DFT results

H interstitial near the amorphous ZrO2/amorphous Al2O3 interface, site in a-ZrO2 at 3.3 Å from interface no. 1, bound to 1 O in the +1 state and to 2 Zr in the -1 state / DFT (r2SCAN) (remark: one site in one model; one charge is only metastable; the glass itself may hold the carrier; the same calculation in HSE06 missed its lab check) / transition level above valence band of amorphous ZrO2 (+1/0) 4.83 eV